First-principles data

| Crystal | Space group | Theory | Result |
|---|---|---|---|
| YRh2IrC | P4/mmm | DFT (r2SCAN) | interband ε2 (3 eV) 17; interband ε2 (5 eV) 11 |
| tetragonal MgCa₅ | P4/mmm, No. 123 | DFT (r2SCAN) | interband ε2 (0.5 eV) 59; interband ε2 (0.75 eV) 31; interband ε2 (1 eV) 17; interband ε2 (1.25 eV) 9.6; interband ε2 (1.5 eV) 5.5; interband ε2 (2 eV) 3.7 |
| tetragonal HfMgSc₄ | P4/mmm, No. 123 | DFT (r2SCAN) | interband ε2 (0.5 eV) 80; interband ε2 (0.75 eV) 70; interband ε2 (1 eV) 30; interband ε2 (1.25 eV) 22; interband ε2 (1.5 eV) 21; interband ε2 (2 eV) 14 |
| tetragonal Al₂AgCo | P4/mmm, No. 123 | DFT (r2SCAN) | interband ε2 (0.5 eV) 29; interband ε2 (0.75 eV) 21; interband ε2 (1 eV) 14; interband ε2 (1.25 eV) 15; interband ε2 (1.5 eV) 14; interband ε2 (2 eV) 16 |
| Tl2RhF8 | C2/m | DFT (r2SCAN) | interband ε2 (3 eV) 0.59; interband ε2 (5 eV) 1.6 |
| rhombohedral AlPd₂Ca | R3̄m, No. 166 | DFT (r2SCAN) | interband ε2 (0.5 eV) 25; interband ε2 (0.75 eV) 10; interband ε2 (1 eV) 4.4; interband ε2 (1.25 eV) 3.0; interband ε2 (1.5 eV) 2.5; interband ε2 (2 eV) 2.9 |
| tetragonal Nb₂Si | I4/mcm, No. 140 | DFT (r2SCAN) | interband ε2 (3 eV) 17; interband ε2 (5 eV) 10 |
| LaScRuO6 | P312 | DFT (r2SCAN) | interband ε2 (3 eV) 5.1; interband ε2 (5 eV) 1.1 |